DFT results

crystal & symmetry & case & theory & result & experiment \\
\hline
VTaSi4 & P2, monoclinic & - & LDA & lattice constant a 4.610 Å; lattice constant b 12.80 Å; lattice constant c 4.629 Å; density 7.223 g/cm³; mean distance to the nearest neighbour 2.484 Å; β of the conventional cell 119.7 ° & - \\
Sn4TaS10 & P-3m1, trigonal & ε_[1-100] = +0.8%, uniaxial & rVV10 & lattice constant a 3.695 Å; lattice constant c 29.27 Å; density 4.709 g/cm³; mean distance to the nearest neighbour 2.594 Å; shortest distance from S to its first shell of neighbours 2.552 Å; longest distance from S to its first shell of neighbours 2.617 Å & - \\
MnSe & R-3m, rhombohedral & - & PBE & lattice constant a 3.820 Å; lattice constant c 9.308 Å; density 5.670 g/cm³; mean distance to the nearest neighbour 2.697 Å; shortest distance from Mn to its first shell of neighbours 2.697 Å; longest distance from Mn to its first shell of neighbours 2.697 Å & MnSe (Fm-3m): density 5.45 g/cm³ \\
Sc2Cd3SnO8 & Cm & +2% uniaxial strain along [001] & r²SCAN & lattice constant a 18.30 Å; lattice constant b 3.340 Å; lattice constant c 6.506 Å; density 5.694 g/cm³; mean distance to the nearest neighbour 2.085 Å; shortest distance from O to its first shell of neighbours 1.984 Å & - \\